Formula  Space group  Theory  Remark  Mixing enthalpy with respect to Fd-3m TiS2 and Fd-3m ZrS2 [meV per atom]
Zr3TiS8  R-3m  HSE06  doubtful: the cell and its end members may not have kept one structure  9.835